r2SCAN run on tetragonal AuRhFe2 (space group P4/mmm), Ag-for-Au substitution (Ag(Au)), 1 in every 8 substituted finished: a-axis length = 3.883 Å, c-axis length = 3.724 Å, average distance from the dopant site to its 12 nearest neighbors = 2.709 Å, change in average atomic volume = -0.071 %
r2SCAN run on Zr4N3 (space group P-1), P substituting for N (site 1 of 2), 1 in 12 finished: a-axis length = 3.303 Å, cell length b = 5.652 Å, c-axis length = 5.728 Å, average distance from the dopant site to its 6 nearest neighbors = 2.460 Å, change in average atomic volume = 3.868 %
r2SCAN run on YbH2O2Cl (space group P21/m), F substituting for Cl, 1 in 4 finished: a-axis length = 6.205 Å, cell length b = 3.487 Å, c-axis length = 6.621 Å, average distance from the dopant site to its 3 nearest neighbors = 2.358 Å, change in average atomic volume = -1.278 %
r2SCAN run on tetragonal ZnIr4Nb3 (space group P4/mmm), Ni-for-Ir substitution (Ni(Ir)) (next to 4 Ir and 8 Nb), 1 in every 16 substituted finished: a-axis length = 2.875 Å, c-axis length = 14.73 Å, average distance from the dopant site to its 12 nearest neighbors = 2.817 Å, change in average atomic volume = -0.562 %
r2SCAN run on tetragonal TiZrGe (space group I4/mmm), Hf-for-Ti substitution (Hf(Ti)), 1 in every 10 substituted finished: a-axis length = 3.824 Å, c-axis length = 14.99 Å, average distance from the dopant site to its 8 nearest neighbors = 2.778 Å, change in average atomic volume = 0.898 %
r2SCAN run on rhombohedral Al2GaB2As5 (space group R3m) finished: a-axis length = 3.769 Å, c-axis length = 46.68 Å
r2SCAN run on rhombohedral Li2KAs (space group R-3m), S-for-As substitution (S(As)), 1 in every 16 substituted finished: a-axis length = 4.410 Å, c-axis length = 16.97 Å, average distance from the dopant site to its 6 nearest neighbors = 2.549 Å, change in average atomic volume = 0.661 %
r2SCAN run on MgB4 (magnesium tetraboride) (space group Pnma), substitutional Cu impurity at the B site (6-fold site), site fraction 1/32 finished: a-axis length = 5.488 Å, cell length b = 4.406 Å, c-axis length = 7.568 Å, average distance from the dopant site to its 6 nearest neighbors = 2.051 Å, change in average atomic volume = 2.941 %
r²SCAN+D3(BJ) run on rhombohedral Sb4Se3 (space group R-3m) finished: a-axis length = 4.117 Å, c-axis length = 40.46 Å
r2SCAN run on trigonal NbTa2Hf3C6 (space group P-3m1), Sc-for-Hf substitution (Sc(Hf)) (site 2 of 2), 1 in every 9 substituted finished: a-axis length = 3.210 Å, c-axis length = 15.80 Å, average distance from the dopant site to its 6 nearest neighbors = 2.316 Å, change in average atomic volume = -0.073 %
r2SCAN run on rhombohedral ZrSrPI (space group R3m) finished: a-axis length = 4.101 Å, c-axis length = 22.75 Å, ρ = 5.061 g/cm³, average nearest-neighbor distance = 2.847 Å, shortest interatomic distance d_min = 2.596 Å
r2SCAN run on monoclinic Al8PAs3Sb4 (space group Pm) finished: a-axis length = 7.218 Å, cell length b = 4.160 Å, c-axis length = 13.68 Å
PBEsol run on triclinic Bi2Pd2Sr (space group P-1) finished: a-axis length = 4.748 Å, cell length b = 4.901 Å, c-axis length = 10.70 Å
r2SCAN run on La4SbP2Se (space group P2/m) finished: a-axis length = 7.563 Å, cell length b = 4.370 Å, c-axis length = 7.644 Å
r2SCAN run on tetragonal NiCaAsN (space group P4/nmm) finished: a-axis length = 3.691 Å, c-axis length = 8.664 Å, ρ = 5.282 g/cm³, average nearest-neighbor distance = 2.062 Å, shortest interatomic distance d_min = 1.803 Å
r2SCAN run on tetragonal Ni3RuLa2Si4 (space group P-4m2), Cu-for-Ni substitution (Cu(Ni)) (4-fold site), 8.33% Cu doping finished: a-axis length = 4.069 Å, c-axis length = 9.918 Å, average distance from the dopant site to its 4 nearest neighbors = 2.464 Å, change in average atomic volume = 0.247 %